DFT results

| compound | symmetry | system | theory | remark | result |
|---|---|---|---|---|---|
| SnGeO$_{2}$ | P4/nmm | biaxial ε$_{∥}$ = +4.5%, (001) plane | rev-vdW-DF2 | without LO-TO splitting | highest Γ-point phonon frequency 477 1/cm |
| Ga$_{3}$InP$_{3}$Sb | Pmm2 | - | PET-OMAD-S (machine-learned potential) | - | bulk modulus 67 GPa |
| NbMoAs2 | P-6m2 | - | DFT (PBEsol) | - | a-axis lattice constant 3.167 Å; c 7.521 Å; density 8.612 g/cm^3; mean nearest-neighbor separation 2.594 Å; shortest As–neighbor distance in the first coordination shell 2.565 Å; longest As–neighbour distance in the first coordination sphere 2.681 Å |
| cubic perovskite SrHfO$_{3}$ | - | under 4.5 GPa pressure | DFT (PBEsol) | - | volume per atom 13 Å^3/atom |